Simulation summary

1T-HfS₂, isolated sheet, 3 layers; PET-OMat-S+D3(BJ) (machine-learned potential); cleaving energy: 0.43 J/m²
MoS₃SeTi (P3m1), neutral Mo-on-Se antisite (next to 3 Mo), 36-atom cell; GFN1-xTB (tight binding) (remark: doubtful: it relaxed to a cell whose proportions differ from the given one's by over 8%); density of electronic states g(E) within roughly 0.4 eV on either side of the Fermi level: 0.506 states/eV per atom
AsBCa₃O₃ (P6₃/mmc); GGA-PBE; a-axis length: 5.114 Å; lattice parameter c: 12.18 Å
AlAs₂Ga₂Sb (Imm2); GGA-PBEsol; cell volume per atom: 24.7 Å³ per atom